Computed values

According to PBE, a neutral N vacancy (next to 3 Ge and 1 Si) in Ge3Si3N8 (R-3m) (28-atom cell) has a calculated largest energy gap near the Fermi level of 0.969 eV and a calculated HOMO-LUMO gap of 0.000 eV.